When a (110) slab of tetragonal YNb₂Ru₃ (#123) (thickness t = 6.7 Å) is calculated with DFT-r2SCAN, the DOS near E_F (about ±0.2 eV) is 0.843 states/eV per atom. When a (100) slab of monoclinic Hf₂Ta₃VC₆ (#12) (thickness t = 4.7 Å) is calculated with DFT-r2SCAN, the DOS near E_F (about ±0.2 eV) is 0.568 states/eV per atom. When a (0001) slab of hexagonal RhAl₃ (#194) (thickness t = 3.9 Å) is calculated with DFT-PBEsol, the DOS near E_F (about ±0.2 eV) is 1.467 states/eV per atom. When a (100) film of PdCu₃ (approximately 7 Å thick, with Zn on the outermost Cu sites) is calculated with DFT (LDA), the DOS near E_F (about ±0.2 eV) is 0.449 states/eV per atom. We ran DFT-r2SCAN on a (110) slab of cubic MgIr₂In (#225) (thickness t = 6.7 Å) and found that its DOS near E_F (about ±0.2 eV) is 0.520 states/eV per atom. When a (010) slab of orthorhombic HfRuSi (#62) (thickness t = 6.1 Å) is calculated with HSEsol, the DOS near E_F (about ±0.2 eV) is 0.428 states/eV per atom. When a (112̄0) slab of rhombohedral BaZrP₂ (#166) (thickness t = 9.8 Å) is calculated with TM, the DOS near E_F (about ±0.2 eV) is 0.272 states/eV per atom. When a (110) film of Y2PtIn (about 10 Å thick (on the ordered crystal's own axes), with Ga for the outermost In) is calculated with MVS, the DOS near E_F (about ±0.2 eV) is 0.544 states/eV per atom. When the (001) surface of Au3InGaSb (P21/m) (8.1 Å film) is calculated with DFT-PBEsol, the DOS near E_F (about ±0.2 eV) is 0.349 states/eV per atom. When tetragonal SrLa₄Ag₅ (#123) is calculated with AM05, the DOS near E_F (about ±0.2 eV) is 1.008 states/eV per atom. When a (010) slab of orthorhombic Rh₂Si (#62) (thickness t = 7.8 Å) is calculated with HSEsol, the DOS near E_F (about ±0.2 eV) is 0.531 states/eV per atom. We ran HSEsol on a (110) slab of tetragonal La₄AgIn (#123) (thickness t = 8.3 Å) and found that its DOS near E_F (about ±0.2 eV) is 1.015 states/eV per atom. When a (001) slab of tetragonal Sc₂IrO₆ (#136) (thickness t = 14.0 Å) is calculated with DFT-r2SCAN, the DOS near E_F (about ±0.2 eV) is 0.722 states/eV per atom. When tetragonal SrMg₂PtGa (#107) is calculated with rev-vdW-DF2, the DOS near E_F (about ±0.2 eV) is 0.540 states/eV per atom. We ran DFT-r2SCAN on a (112̄0) slab of hexagonal InGa₄Bi (#191) (thickness t = 11.8 Å) (remark: doubtful) and found that its DOS near E_F (about ±0.2 eV) is 0.451 states/eV per atom. When a (0001) slab of hexagonal RhZn₂Ga (#194) (thickness t = 11.9 Å) is calculated with DFT (LDA), the DOS near E_F (about ±0.2 eV) is 0.490 states/eV per atom. We ran DFT-r2SCAN on a (110) film of Ti₄AgZn (approximately 8 Å thick, with Li on the outermost Ag sites) and found that its DOS near E_F (about ±0.2 eV) is 0.697 states/eV per atom, its spin polarisation in the vicinity of the Fermi level is 9.82 % and its maximum local spin moment is 1.222 μ_B. We ran DFT-r2SCAN on a (0001) slab of rhombohedral Ta₄Mo₃ (#166) (thickness t = 6.5 Å) (remark: doubtful) and found that its DOS near E_F (about ±0.2 eV) is 1.242 states/eV per atom. We ran r2SCAN+SOC on a (110) slab of tetragonal Sn₃Te (#123) (thickness t = 12.3 Å) (remark: doubtful) and found that its DOS near E_F (about ±0.2 eV) is 0.440 states/eV per atom. When a (111) slab of γ-Ni (thickness t = 10.0 Å) is calculated with DFT-r2SCAN, the DOS near E_F (about ±0.2 eV) is 1.071 states/eV per atom, the spin polarisation in the vicinity of the Fermi level is -72.95 % and the maximum local spin moment is 0.776 μ_B. When trigonal ScZr₂N₃ (#164) is calculated with TM, the DOS near E_F (about ±0.2 eV) is 0.266 states/eV per atom. We ran MS-B86bl on the (101) surface of VW (P4/nmm) (8.2 Å film) and found that its DOS near E_F (about ±0.2 eV) is 0.809 states/eV per atom. We ran vdW-DF2 on a (112̄0) slab of hexagonal Zr₄AsN₂S (#187) (thickness t = 5.1 Å) and found that its DOS near E_F (about ±0.2 eV) is 0.399 states/eV per atom. When the (001) surface of MnGaSn (I4/mmm) (6.1 Å film) is calculated with DFT-r2SCAN, the DOS near E_F (about ±0.2 eV) is 0.480 states/eV per atom, the spin polarisation in the vicinity of the Fermi level is 19.66 % and the maximum local spin moment is 3.847 μ_B.